Calculated properties

At the PBEsol level, NaGaIn2Cl6 [R-3] shows an ε_s of 18.3. At the r2SCAN level, ordered MgS0.2Te0.8 [R3m] (remark: doubtful: two programs disagree under PBEsol) shows an atomic volume of 31.4 A^3/atom. According to HSE06, Nb5Mo3 [P4/mmm] (at 4.5 GPa) has a lowest ω_opt(Γ) (< 0 if imaginary) of 49.29 cm⁻¹. At the rVV10 level, 2H-TaS2 (+3% uniaxial strain along [11-20]) shows a lowest ω_opt(Γ) (< 0 if imaginary) of 24.12 cm⁻¹.